DFT results

compound & space group & functional & ρ [g/cm3] & formation energy with respect to competing phases [meV atom⁻¹] & cohesion energy [eV/atom] & electronic density of states at the Fermi level N(E$_F$) [per eV per atom] \\
\hline
Ni$_2$GaBi & P4/nmm & r2SCAN & 9.56 & 136 & 3.72 & 0.49 \\